Computed values

formula  space group  system  method  remark  Zr 3d XPS binding energy shift from the pristine host (initial-state approximation, one atom 3.5 Å away from the defect center) [eV]  Zr 3d XPS binding energy shift from the pristine host (initial-state approximation, one atom 5.4 Å away from the defect center) [eV]
monoclinic ZrO2  P21/c  Sc on Zr's site next to Sc on Zr's site, charge 0  r²SCAN  such values missed their lab check, which had only other elements  0.22  -0.03